Q: What does r2SCAN give for Ba3Mo2O6N2 (space group R-3m)?
A: The in-plane (ab) electron effective mass is 1.8 m0 and the electron effective mass along the c axis is 1.1 m0.

Q: What does r2SCAN give for cubic Y$_{2}$Rh$_{6}$BC (space group Fm$\bar{3}$m)?
A: The shear modulus G is 83.1 GPa, the Young's modulus is 220 GPa, the Poisson's coefficient ν is 0.32, the volumetric mass density is 9.41 g/cm³, the K is 204 GPa and the elastic anisotropy (universal index) is 0.29.